{"formula": "SnSi2Ge3", "sg": "I-4m2", "case": "(100)-oriented surface, 8.1-Å-thick slab passivated with hydrogen", "xc": "PBE0@PBE", "electron affinity [eV]": 2.9}